N_O in amorphous In-Ga oxide (In:Ga = 1:5), at an O site with original Ga–O bond lengths of 1.85, 1.90 and 1.91 Å, E_F at the CBM, referenced to ½N2 and ½O2 by DD-PBE0 (remark: a learned potential made the glass; not checked against measurements, and a related check on crystals missed; a single hole may be bound too weakly; one site in one model) -> formation energy (charge 0) 4.43 eV
V_O defect in the interface region of a-Al2O3 on a-InGaZn4O7, d = 3.9 Å from interface 2 into a-Al2O3, local coordination 4 × Al, E_F = E_V (a-InGaZn4O7), μ ref. O2 molecule by r2SCAN (remark: one site in one model; not checked against measurements) -> formation energy (charge +1) 3.89 eV
extra O atom at an interstitial site near the amorphous SiO2/amorphous InGaZnO4 interface, 3.2 Å into the amorphous InGaZnO4 from interface 2, bonded to 2 In + 1 O at charge +1, bonded to 3 In + 1 Zn at charge -2, Fermi level at the VBM of amorphous InGaZnO4, against O2 molecules by HSE06 (remark: one site in one model; includes a wider rearrangement of the stack; not checked against measurements) -> formation energy (charge +1) -0.94 eV, formation energy (charge 0) 0.58 eV
CH3NC–ScSi(010) adsorption system (scandium/silicon surface termination, Miller indices in the c < a < b setting) by RPBE//rev-vdW-DF2 (remark: the same calculation in rev-vdW-DF2 missed its lab check) -> formation energy (against CH4(g), NH3(g) and H2(g)) 3.10 eV
IrF adsorbed on the Ir (111) facet by rev-vdW-DF2 (remark: this method missed its lab check) -> formation energy (against Ir(s), HF(g) and H2(g)) 0.70 eV
N on O's site in amorphous In-Zn oxide (In:Zn = 1:3), at an O site originally bonded to Zn at 1.95 Å, Zn at 2.00 Å, Zn at 2.03 Å, In at 2.05 Å, Fermi level at the conduction band minimum, against ½N2 and ½O2 by HSE06 (remark: a learned potential made the glass; not checked against measurements, and a related check on crystals missed; one site in one model) -> formation energy (charge +1) 5.35 eV, formation energy (charge -1) 3.88 eV
CHCNCH adsorbed on Al/Co-terminated CoAl(110) by RPBE//rev-vdW-DF2 (remark: the same calculation in rev-vdW-DF2 missed its lab check) -> formation energy (against CH4(g), NH3(g) and H2(g)) 5.35 eV
Ru(PF2)2(PF3)2 adsorbed on the Ru (0001) facet by r2SCAN+rVV10//rev-vdW-DF2 (remark: the same calculation in rev-vdW-DF2 missed its lab check) -> formation energy (against Ru(s), HF(g), PH3(g) and H2(g)) -11.95 eV
interstitial F in amorphous InGaZnO4, at a site where it rests at charge -1 as a fluoride ion, with F bonded to Zn at 1.96 Å, In at 2.11 Å, Zn at 2.38 Å, Fermi level at the conduction band minimum, against ½F2 by r2SCAN (remark: a learned potential made the glass; not checked against measurements; one site in one model) -> formation energy (charge -1) -3.01 eV
cyclo[CH(Si)CHCHCHCH] ring adsorbed on Si-terminated PtSi(011) (b < a < c setting) by optB88-vdW//rev-vdW-DF2 (remark: the same calculation in rev-vdW-DF2 missed its lab check) -> formation energy (against SiH4(g), CH4(g) and H2(g)) 4.67 eV
SiBr2I* on Si-terminated TiSi(210) (cell axes b < c < a) by optB88-vdW//rev-vdW-DF2 (remark: the same calculation in rev-vdW-DF2 missed its lab check; some starts fell apart, so it may be short-lived) -> formation energy (against HBr(g), SiH4(g), HI(g) and H2(g)) -4.40 eV
Rh(cod)Cp adsorbed on Rh(211), cod: 1,5-cyclooctadiene by optB88-vdW//rev-vdW-DF2 (remark: the same calculation in rev-vdW-DF2 missed its lab check) -> formation energy (against Rh(cod)Cp(g)) -3.07 eV, formation energy (against Rh(s), CH4(g) and H2(g)) 10.86 eV
SiH3SiH2* on Si-terminated CoSi2(111) by r2SCAN+rVV10//rev-vdW-DF2 (remark: the same calculation in rev-vdW-DF2 missed its lab check; a bond is so stretched that an adsorbate may be little more than its pieces) -> formation energy (against SiH4(g) and H2(g)) -1.72 eV
Al(N(CH3)2)(dmap) adsorbed on Al-terminated θ-CuAl2(001), dmap: 1-dimethylamino-2-propoxide by rev-vdW-DF2 (remark: this method missed its lab check) -> formation energy (against Al(s), CH4(g), H2O(g), NH3(g) and H2(g)) 2.94 eV
O vacancy in the interfacial region of orthorhombic Hf0.5Zr0.5O2(100) on amorphous SiO2, 1.8 Å into the orthorhombic Hf0.5Zr0.5O2 from interface 1, at a site bonded to 2 Hf + 1 Zr, Fermi level at the VBM of orthorhombic Hf0.5Zr0.5O2, against O2 molecules by HISS (remark: one site in one model; the defect moves or rebonds away from this site; not checked against measurements) -> formation energy (charge +2) -4.58 eV
adsorbed Ir(CH2CHCH2)(CO)2 on the Si-terminated (011) facet of IrSi (axes chosen so that b < a < c) by optB88-vdW//rev-vdW-DF2 (remark: the same calculation in rev-vdW-DF2 missed its lab check) -> formation energy (against Ir(s), CH4(g), H2O(g) and H2(g)) 4.73 eV
a-In-Ga-Zn-O (In:Ga:Zn = 1:3:6) containing an F_i defect, site where it relaxes to a fluoride ion in the -1 charge state, d(F–In) = 2.11 Å, d(F–Zn) = 2.16, 2.26 Å, E_F = E_C, μ_F = ½E(F2) by HISS (remark: a learned potential made the glass; not checked against measurements; one site in one model) -> formation energy (charge -1) -4.02 eV
SiF3 adsorbed on C54-TiSi2(111) with Si termination by rev-vdW-DF2 (remark: this method missed its lab check) -> formation energy (against HF(g), SiH4(g) and H2(g)) -4.36 eV
SiHCl adsorbed on Si-terminated TaSi2(10-12) by optB88-vdW//rev-vdW-DF2 (remark: the same calculation in rev-vdW-DF2 missed its lab check) -> formation energy (against SiH4(g), HCl(g) and H2(g)) -1.52 eV
one added water molecule (whole or as two hydroxyls) in amorphous Ga-Zn oxide (Ga:Zn = 5:1), at a site beside a void where it rests at charge 0 as two hydroxyls, with O bonded to Ga at 1.97 Å, Ga at 2.08 Å, Ga at 2.11 Å, and O bonded to Ga at 1.86 Å, Ga at 2.15 Å, Fermi level at the conduction band minimum, against water vapour by r2SCAN (remark: a learned potential made the glass; not checked against measurements, and a related check on crystals missed; without dispersion; one site in one model) -> formation energy (charge 0) -0.53 eV
a-In-Ga-Zn-O (In:Ga:Zn = 1:1:4) containing an O_i defect, at a site where it rests at charge 0 as a peroxide ion, with O bonded to Zn at 1.94 Å, Zn at 2.02 Å, Zn at 2.26 Å, and O bonded to In at 2.11 Å, In at 2.19 Å, Fermi level at the conduction band minimum, against ½O2 by DD-PBE0 (remark: a learned potential made the glass; not checked against measurements, and a related check on crystals missed; a single hole may be bound too weakly; one site in one model) -> formation energy (charge -1) 0.41 eV
cyclo[C(CH3)CH2CH2CHCH] adsorbed on Si-terminated HfSi(210) (axes b < c < a) by optB88-vdW//rev-vdW-DF2 (remark: the same calculation in rev-vdW-DF2 missed its lab check) -> formation energy (against CH4(g) and H2(g)) 4.95 eV
CH3CH(C)NCHCNCCH2 adsorbed on the Ni (111) facet by rev-vdW-DF2 (remark: this method missed its lab check) -> formation energy (against CH4(g), NH3(g) and H2(g)) 8.95 eV
CHOH adsorbed on the Mo(110) surface precovered with 2.7 × 10^14 CH2CHCH2/cm², slab area 1.12 × 10⁻¹⁴ cm² per cell by RPBE//rev-vdW-DF2 (remark: the same calculation in rev-vdW-DF2 missed its lab check on clean surfaces; an adsorbed state may be short-lived) -> formation energy (against CH4(g), H2O(g) and H2(g)) 1.98 eV, change in adsorption energy from the clean surface (positive if weaker) 0.23 eV